First-principles data

We ran rev-vdW-DF2 on CH3CH2CH2CH* → CH3CH2CH2C* + H* on Rh(111) and found that its C-H distance in the transition state (breaking bond) is 1.41 Å, its magnitude of the transition state's imaginary frequency (rigid slab) is 309 cm-1, its net Bader charge on the adsorbate in the transition state is -0.17 e and its zero-point correction to the forward barrier is -0.07 eV.
When an O atom (neighbours Ga at 1.89 Å (which has 4 O), Zn at 2.04 Å (4 O), In at 2.19 Å (5 O), In at 2.36 Å (6 O)) in non-crystalline InGaZnO4 (defect-free, quenched sample 1, 1 eV broadening, energy scale calibrated to ZnO's measured peak) is calculated with LAK with a full core hole on r²SCAN geometries (remark: not checked against measurements; a learned potential made the glass), the peak cross-section of the O K-edge absorption (1st of 4 peaks) is 1.14 Mb, the peak cross-section of the O K-edge absorption (2nd of 4 peaks) is 0.96 Mb, the peak cross-section of the O K-edge absorption (3rd of 4 peaks) is 0.88 Mb and the peak cross-section of the O K-edge absorption (4th of 4 peaks) is 0.36 Mb.